Task: estimate the transition-state theory on r2SCAN+rVV10 result for MoCl5 adsorbed on a full inhibitor layer of benzotriazole (bound by benzotriazole → C6H5N3*; 2.0 per nm²) on bare W(110) (1.48 nm² cell) (remark: not checked against measurements; with estimated vibrations).
Answer: Arrhenius E_a for molecular desorption at 400 °C 2.18 eV, log10 of the prefactor of molecular desorption in s⁻¹ at 400 °C 18.7, log10(k_des/s⁻¹) for molecular desorption at 250 °C -2.3, log10(k_des/s⁻¹) for molecular desorption at 400 °C 2.4 and log10(k_des/s⁻¹) for molecular desorption at 550 °C 5.3

Task: estimate the transition-state theory on r2SCAN+rVV10 result for MoCl5 adsorbed on a full inhibitor layer of aniline (bound by aniline → C6H6N* + H*; 4.5 per nm²), less one molecule per cell, on clean (001) surface of C54-TiSi2 (1.57 nm² cell) (remark: not checked against measurements; the slab has a lower form; with estimated vibrations).
Answer: Arrhenius E_a for molecular desorption at 400 °C 2.24 eV, log10 of the prefactor of molecular desorption in s⁻¹ at 400 °C 19.4, log10(k_des/s⁻¹) for molecular desorption at 250 °C -2.3, log10(k_des/s⁻¹) for molecular desorption at 400 °C 2.6 and log10(k_des/s⁻¹) for molecular desorption at 550 °C 5.6

Q: What does transition-state theory on rev-vdW-DF2//r2SCAN+rVV10 give for bis(ethylbenzene)molybdenum adsorbed on a full inhibitor layer of 3-hexyne (bound by hexyne → C6H9* + ½ H2; 2.8 per nm²), less one molecule per cell, on clean TiN (100) facet (1.78 nm² cell) (remark: not checked against measurements; a structure isn't fully relaxed; with estimated vibrations)?
A: The Arrhenius E_a for molecular desorption at 250 °C is 0.74 eV, the log10(k_des/s⁻¹) for molecular desorption at 150 °C is 9.7, the log10(k_des/s⁻¹) for molecular desorption at 250 °C is 11.4 and the log10(k_des/s⁻¹) for molecular desorption at 350 °C is 12.5.

Q: What does transition-state theory on optB88-vdW//r2SCAN+rVV10 give for H2O adsorbed on a full inhibitor layer of bis(dimethylamino)dimethylsilane (bound by SiMe2(NMe2)2 + H* → SiC4H12N* + C2H7N; 0.7 per nm²) on methylated a-SiO2 representing SiOCH, with surface densities of 2.8 nm⁻² for Si-CH3 and 1.4 nm⁻² for OH (1.45 nm² cell) (remark: r2SCAN+rVV10 missed its lab check on layers' densities and losses; one patch of a glass that a learned potential made; the slab may have a lower form)?
A: The Arrhenius E_a for molecular desorption at 250 °C is 0.22 eV, the log10(k_des/s⁻¹) for molecular desorption at 150 °C is 11.9, the log10(k_des/s⁻¹) for molecular desorption at 250 °C is 12.4, the log10(k_des/s⁻¹) for molecular desorption at 350 °C is 12.7 and the log10(k_des/s⁻¹) for molecular desorption at 450 °C is 12.9.

Q: What does transition-state theory on optB88-vdW//r2SCAN+rVV10 give for tricarbonyl(trimethylenemethane)ruthenium adsorbed on a full inhibitor layer of methanethiol (bound by MeSH → CH3S* + ½ H2; 6.3 per nm²), less one molecule per cell, on bare (0001) face of ruthenium (1.57 nm² cell) (remark: not checked against measurements; with estimated vibrations)?
A: The Arrhenius E_a for molecular desorption at 250 °C is 0.57 eV, the log10(k_des/s⁻¹) for molecular desorption at 150 °C is 10.7, the log10(k_des/s⁻¹) for molecular desorption at 250 °C is 12.0 and the log10(k_des/s⁻¹) for molecular desorption at 350 °C is 12.9.

Q: What does transition-state theory on r2SCAN+rVV10 give for RuO4 adsorbed on a full inhibitor layer of butanoic acid (bound by nPrCOOH → C4H7O2* + ½ H2; 6.1 per nm²), less one molecule per cell, on bare (111) face of copper (1.48 nm² cell) (remark: not checked against measurements; it binds more strongly between the inhibitors; the adsorbed precursor is ionized, so this holds only at about one per cell; with estimated vibrations)?
A: The Arrhenius E_a for molecular desorption at 250 °C is 0.89 eV, the log10 of the prefactor of molecular desorption in s⁻¹ at 250 °C is 15.4, the log10(k_des/s⁻¹) for molecular desorption at 150 °C is 4.7, the log10(k_des/s⁻¹) for molecular desorption at 250 °C is 6.8 and the log10(k_des/s⁻¹) for molecular desorption at 350 °C is 8.2.

Q: What does transition-state theory on HSE06-D3(BJ)//r2SCAN+rVV10 give for tetrakis(dimethylamido)hafnium adsorbed on a full inhibitor layer of ethanethiol (bound by EtSH + OH* → C2H5S* + H2O; 3.3 per nm²), less one molecule per cell, on amorphous HfO2 with 6.7 OH per nm² (1.19 nm² cell) (remark: not checked against measurements; one patch of a glass that a learned potential made; with estimated vibrations)?
A: The Arrhenius E_a for molecular desorption at 250 °C is 1.35 eV, the log10(k_des/s⁻¹) for molecular desorption at 150 °C is 3.0, the log10(k_des/s⁻¹) for molecular desorption at 250 °C is 6.1 and the log10(k_des/s⁻¹) for molecular desorption at 350 °C is 8.2.

Q: What does transition-state theory on ωB97M-V//r2SCAN+rVV10 give for ethanol adsorbed on OH-terminated amorphous Al2O3 (7.2 OH nm⁻²) (1.11 nm² cell) (remark: not checked against measurements; one patch of a glass that a learned potential made; the slab has a lower form)?
A: The Arrhenius E_a for molecular desorption at 250 °C is 1.07 eV, the log10(k_des/s⁻¹) for molecular desorption at 150 °C is 4.5, the log10(k_des/s⁻¹) for molecular desorption at 250 °C is 6.9, the log10(k_des/s⁻¹) for molecular desorption at 350 °C is 8.6 and the log10(k_des/s⁻¹) for molecular desorption at 450 °C is 9.7.

Task: estimate the transition-state theory on rev-vdW-DF2//r2SCAN+rVV10 result for H2 adsorbed on a full inhibitor layer of butanoic acid (bound by nPrCOOH + NH2* → C4H7O2* + NH3; 4.3 per nm²) on amorphous Si3N4 with 4.3 NH2 and 4.3 NH per 100 Å² of surface (1.16 nm² cell) (remark: r2SCAN+rVV10 missed its lab check on layers' densities and losses; one patch of a glass that a learned potential made; the slab has a lower form).
Answer: Arrhenius E_a for molecular desorption at 250 °C 0.02 eV, log10(k_des/s⁻¹) for molecular desorption at 150 °C 12.5, log10(k_des/s⁻¹) for molecular desorption at 250 °C 12.6, log10(k_des/s⁻¹) for molecular desorption at 350 °C 12.6 and log10(k_des/s⁻¹) for molecular desorption at 450 °C 12.6

Task: estimate the transition-state theory on rev-vdW-DF2//r2SCAN+rVV10 result for MoCl5 adsorbed on a full inhibitor layer of ethanol (bound by EtOH → C2H5O* + ½ H2; 4.2 per nm²), less one molecule per cell, on bare (111) face of platinum (1.67 nm² cell) (remark: not checked against measurements; with estimated vibrations).
Answer: Arrhenius E_a for molecular desorption at 400 °C 1.15 eV, log10(k_des/s⁻¹) for molecular desorption at 250 °C 7.1, log10(k_des/s⁻¹) for molecular desorption at 400 °C 9.6 and log10(k_des/s⁻¹) for molecular desorption at 550 °C 11.1

Q: What does transition-state theory on rev-vdW-DF2//r2SCAN+rVV10 give for tetrakis(dimethylamido)molybdenum adsorbed on a full inhibitor layer of aniline (bound by aniline → C6H6N* + ½ H2; 2.6 per nm²), less one molecule per cell, on bare (110) face of molybdenum (1.54 nm² cell) (remark: not checked against measurements; its electronic state is in doubt; with estimated vibrations)?
A: The Arrhenius E_a for molecular desorption at 250 °C is 0.73 eV, the log10(k_des/s⁻¹) for molecular desorption at 150 °C is 9.9, the log10(k_des/s⁻¹) for molecular desorption at 250 °C is 11.6 and the log10(k_des/s⁻¹) for molecular desorption at 350 °C is 12.7.

Q: What does transition-state theory on r2SCAN+rVV10 give for bis(ethylcyclopentadienyl)ruthenium adsorbed on a full inhibitor layer of 3-hexyne (bound by hexyne + H* → C6H11*; 2.7 per nm²) on OH-terminated amorphous TiO2 (4.1 OH nm⁻²) (1.46 nm² cell) (remark: not checked against measurements; one patch of a glass that a learned potential made; with estimated vibrations)?
A: The Arrhenius E_a for molecular desorption at 250 °C is 0.57 eV, the log10 of the prefactor of molecular desorption in s⁻¹ at 250 °C is 18.2, the log10(k_des/s⁻¹) for molecular desorption at 150 °C is 11.4 and the log10(k_des/s⁻¹) for molecular desorption at 250 °C is 12.7.